Simulation summary

Na$_2$S (111) deposited on Si (100), fit 2; r²SCAN+rVV10; work of interfacial separation: 0.757 J m-2; minimum interfacial distance: 2.25 Å; interface dipole potential: -3.09 eV
MgCl$_2$ (0001) deposited on cubic ZnS (110); r²SCAN+rVV10; work of interfacial separation: 0.162 J m-2; minimum interfacial distance: 3.37 Å; interface dipole potential: -0.0624 eV